Calculated properties

OsAl [Pm-3m], interstitial Os by PBEsol + transition-state theory with r2SCAN vibrations (remark: the same calculation in r2SCAN missed its lab check on diffusion in compounds) => log10 of the defect diffusion coefficient in cm²/s at 300 °C -4.6
Ni2Si [Pnma], Si vacancy by RPBE + transition-state theory with r2SCAN vibrations (remark: the same calculation in r2SCAN missed its lab check on diffusion in compounds) => log₁₀ of the defect's own diffusivity parallel to b (cm²/s, not multiplied by defect concentration) at 300 °C -17.6
hexagonal Al5W intermetallic [No. 182], Al_W-V_W pair by PBEsol + transition-state theory with r2SCAN vibrations (remark: the same calculation in r2SCAN missed its lab check on diffusion in compounds; its lowest form is Al vacancy plus 2 × Al on W's site) => base-10 logarithm of the c-axis defect diffusivity in cm²/s at 300 °C -38.4
orthorhombic hafnium silicide (HfSi) [No. 62], Hf_Si-V_Si pair by r2SCAN + transition-state theory with r2SCAN vibrations (remark: this method missed its lab check on diffusion in compounds; uses lower magnetic states in which it wasn't relaxed) => log₁₀ of the defect's own diffusivity parallel to b (cm²/s, not multiplied by defect concentration) at 300 °C -20.1
tetragonal CuAl2 intermetallic [No. 140], Cu–Al vacancy pair by r2SCAN + transition-state theory with r2SCAN vibrations (remark: this method missed its lab check on diffusion in compounds) => base-10 logarithm of the c-axis defect diffusivity in cm²/s at 300 °C -7.4
orthorhombic Cu3Al intermetallic [No. 59], Al vacancy defect (Vac_Al), with lattice parameters ordered a < b by r2SCAN + transition-state theory with r2SCAN vibrations (remark: this method missed its lab check on diffusion in compounds; its lowest form is Cu vacancy plus Cu on Al's site) => log₁₀ of the defect's own diffusivity parallel to b (cm²/s, not multiplied by defect concentration) at 300 °C -12.3
Cu vacancy on Al-terminated C2/m CuAl(110), ideally cleaved surface, lowest-energy termination, cell angle β = 125° by RPBE + transition-state theory with r2SCAN vibrations (remark: the same calculation in r2SCAN missed its lab check on pure metals' adatoms; its lowest form is Al vacancy plus Al on Cu's site; a lower path may exist; a lower form of the defect may exist; may depend on the cell's size; this ideal face wouldn't be stable in equilibrium; the path runs obliquely to this direction) => log10 of the [1-10]-direction defect diffusion coefficient in cm²/s at 300 °C -12.0
the Al adatom on Al-terminated D022 Al3Nb(110), ideal cut, lowest-energy termination by r2SCAN + transition-state theory with r2SCAN vibrations (remark: this method missed its lab check on pure metals' adatoms) => log₁₀(D⊥ / cm² s⁻¹) of the defect at 300 °C, perpendicular to [-110] -11.0, lg(δD) for surface mass transport, δD in cm³/s, T = 100 °C, across [-110], stoichiometric crystal -31.8, lg(δD) for surface mass transport, δD in cm³/s, T = 300 °C, across [-110], stoichiometric crystal -23.7, lg(δD) for surface mass transport, δD in cm³/s, T = 400 °C, across [-110], stoichiometric crystal -21.5
Zr vacancy defect on the CrB-type ZrSi(001) surface terminated by both Si and Zr atoms, bulk-terminated surface by r2SCAN + transition-state theory with r2SCAN vibrations (remark: this method missed its lab check on pure metals' adatoms; uses lower magnetic states in which it wasn't relaxed; this ideal face wouldn't be stable in equilibrium) => log10 of the [100]-direction defect diffusion coefficient in cm²/s at 300 °C -21.5, log10 of the surface-layer thickness–diffusivity product for mass transport (δD, cm^3 s^-1), 100 °C, along [100], at exact stoichiometry -48.6, log10 of the surface-layer thickness–diffusivity product for mass transport (δD, cm^3 s^-1), 300 °C, along [100], at exact stoichiometry -34.7, log10 of the surface-layer thickness–diffusivity product for mass transport (δD, cm^3 s^-1), 400 °C, along [100], at exact stoichiometry -30.8
cubic Al2Y intermetallic [No. 227], native Y interstitial (Y_i) by r2SCAN + transition-state theory with r2SCAN vibrations (remark: this method missed its lab check on diffusion in compounds; its lowest form is Y on Al's site plus Al interstitial; a lower path may exist) => log10 of the defect diffusion coefficient in cm²/s at 300 °C -15.5
the Si vacancy on Si/Zr-terminated C49 ZrSi2(001), ideal cut by PBEsol + transition-state theory with r2SCAN vibrations (remark: the same calculation in r2SCAN missed its lab check on pure metals' adatoms; a lower path may exist; this ideal face wouldn't be stable in equilibrium) => log₁₀(D⊥ / cm² s⁻¹) of the defect at 300 °C, perpendicular to [100] -24.3, lg(δD) for surface mass transport, δD in cm³/s, T = 100 °C, across [100], stoichiometric crystal -58.1, lg(δD) for surface mass transport, δD in cm³/s, T = 300 °C, across [100], stoichiometric crystal -40.9, lg(δD) for surface mass transport, δD in cm³/s, T = 400 °C, across [100], stoichiometric crystal -36.1
trigonal Pt2Al3 intermetallic [No. 164], Al_Pt-V_Pt pair by r2SCAN + transition-state theory with r2SCAN vibrations (remark: this method missed its lab check on diffusion in compounds; a lower path may exist) => base-10 logarithm of the c-axis defect diffusivity in cm²/s at 300 °C -30.6